interstitial H in amorphous InGaZnO4 (cooled at 270 K/ps) (168-atom sample no. 2, Fermi level at the conduction band minimum, against ½H2) was studied in HSE06 (relaxed in HSE06) (remark: a learned potential made the glass; the activation energy is too high, to judge by measurements), where its sum of the lowest formation energy and the long-range migration barrier, charge +1 equals 0.35 eV.
Within HISS, H interstitial in amorphous In-Ga-Zn-O (In:Ga:Zn = 1:2:1) (171-atom supercell, sample 8, E_F at the CBM, referenced to ½H2) (remark: a learned potential made the glass; the activation energy is too high, to judge by measurements; the highest saddle's energy is only estimated) is found to have a sum of the lowest formation energy and the long-range migration barrier, charge +1 of 0.99 eV.
V_O in a-In-Zn-O (In:Zn = 2:1) (168-atom supercell, sample 6, E_F at the CBM, referenced to ½O2) was studied in HSE06 (remark: a learned potential made the glass; not checked against measurements), where its sum of the lowest formation energy and the long-range migration barrier, charge +2 equals 2.49 eV.
Within r2SCAN, interstitial H in amorphous Ga-Zn oxide (Ga:Zn = 1:2) (156-atom sample no. 5, Fermi level at the conduction band minimum, against ½H2) (remark: a learned potential made the glass; the activation energy is too high, to judge by measurements) is found to have a sum of the lowest formation energy and the long-range migration barrier, charge +1 of 0.57 eV.
Within HISS, an O vacancy in amorphous Ga-Zn oxide (Ga:Zn = 5:1) (174-atom sample no. 2, Fermi level at the conduction band minimum, against ½O2) (remark: a learned potential made the glass; not checked against measurements) is found to have a sum of the lowest formation energy and the long-range migration barrier, charge +2 of 6.24 eV.
Within HSE06, oxygen vacancy in amorphous In–Ga–Zn–O (In:Ga:Zn = 5:1:3) (168-atom supercell, sample 2, E_F at the CBM, referenced to ½O2) (remark: a learned potential made the glass; not checked against measurements; the highest saddle's energy is only estimated; corrected for the glass's own relaxation) is found to have a sum of the lowest formation energy and the long-range migration barrier, charge +2 of 2.65 eV.
H interstitial in amorphous In-Ga-Zn-O (In:Ga:Zn = 1:1:2) (162-atom supercell, sample 7, E_F at the CBM, referenced to ½H2) was studied in HSE06 (remark: a learned potential made the glass; the activation energy is too high, to judge by measurements; corrected for the glass's own relaxation), where its sum of the lowest formation energy and the long-range migration barrier, charge +1 equals 0.35 eV.
H interstitial in amorphous In-Ga-O (In:Ga = 1:1) (180-atom supercell, sample 6, E_F at the CBM, referenced to ½H2) was studied in HSE06 (relaxed in HSE06) (remark: a learned potential made the glass; the activation energy is too high, to judge by measurements), where its sum of the lowest formation energy and the long-range migration barrier, charge +1 equals 0.50 eV.